Calculated properties

crystal	space group	case	measured	method	remark	result
NbSb2O6	#61	-	-	r2SCAN	-	formation energy -1.87 eV per atom
chalcopyrite InCuSe2	-	-1% biaxial strain in the (001) plane	-	PET-OMat-S (machine-learned potential)	-	energy relative to the unstrained cell 0.880 meV/atom; mean in-plane stress, positive in tension -0.564 GPa
PdFe	#166	-	-	PBE	-	volume 13.9 Å³ per atom
CaAg	Cmcm	+1% biaxial strain in the (001) plane	-	LDA	-	density of states within about 0.2 eV of the Fermi level 0.587 states/eV per atom; mean Fermi velocity 5.500 10⁵ m/s
GaAlNP	Cm	-3% biaxial strain in the (010) plane	-	PBEsol	-	lattice constant a 12.42 Å; lattice constant b 3.564 Å; lattice constant c 5.858 Å; density 4.088 g/cm³; mean distance to the nearest neighbour 2.031 Å; shortest distance from Ga to its first shell of neighbours 1.964 Å
NiPtFe2	#47	-0.8% biaxial strain in the (010) plane	-	LAK	-	computed band gap 0.00 eV
Ge2ZrTiO6	Pmm2	-	-	r2SCAN	-	electron effective mass 0.44 electron masses
SnHfZn2O6	#146	-2.4% biaxial strain in the (11-20) plane	-	SevenNet-0 (machine-learned potential)	-	volume 11.5 Å³ per atom
SnSe	Fm-3m	on the lattice of GeSe	-	PBE	-	mean distance to the nearest neighbour 2.827 Å; mean distance from the Sn site to its 6 nearest neighbours 2.827 Å
Fe3MgRb2F12	#12	-	-	PBE+U	-	largest spin moment on one atom 4.420 μB
SiO2	#182	-	-	PBE	-	lowest optical phonon at the zone centre (negative if imaginary) -43.28 cm⁻¹
Ga6P2As3Sb	#8	+4.5% shear strain between [100] and [010]	-	r2SCAN	-	energy relative to the unstrained cell 5.850 meV/atom; shear stress 1.811 GPa
Pb2TlCsF6	#146	+1% biaxial strain in the (0001) plane, other dimensions held	-	PBE0@PBE	-	computed smallest direct gap 5.892 eV
skutterudite CoSb3	-	+1.5% uniaxial strain along [111], other dimensions held	CoSb3 (skutterudite, Im-3): band gap 0.04 eV (p-type, low-temperature quantum oscillations, Shubnikov-de Haas)	PBE	doubtful: the gap is so narrow that the bands may be crossed or inverted	computed smallest direct gap 0.084 eV
CdZn9	Amm2	at 5 GPa	-	r2SCAN	-	longest distance from Cd to its first shell of neighbours 2.822 Å; change in volume -4.849 %
MnFe2CoGe2	P3m1	-	-	MACE-MPA-0 (machine-learned potential)	-	formation energy -0.16 eV per atom
Zn5MgO6	#156	-	-	PBE	-	hole mass (harmonic mean over directions) 0.596 m_e
WSeTe	-	sheet, +2% uniaxial strain in its plane, at right angles to a shortest lattice vector, other dimensions held	-	PBEsol	-	ionization energy 4.90 eV
chalcopyrite SnMgAs2	-	-	-	PW91	-	electron effective mass 0.04 electron masses
VHf3O8	#12	-	-	WC	-	formation energy -3.38 eV per atom
Ir2CoAl3	C2/m	+2.4% uniaxial strain along [010], other dimensions held	-	PBE	-	magnetic moment 0.03 μB per atom
ordered Si0.375Ge0.625	#8	-	-	r2SCAN	-	lattice constant a 14.65 Å; lattice constant b 3.930 Å; lattice constant c 6.797 Å; density 4.285 g/cm³; mean distance to the nearest neighbour 2.398 Å; β of the conventional cell 117.6 °
CuPt-ordered InAlP2	R3m	-3% biaxial strain in the (0001) plane	-	TPSS	-	volume 22.3 Å³ per atom
ordered Mg0.25Zn0.75S0.5Se0.5	#6	+2.4% shear strain between [001] and [100]	-	PBE	-	energy relative to the unstrained cell 0.882 meV/atom; shear stress 0.523 GPa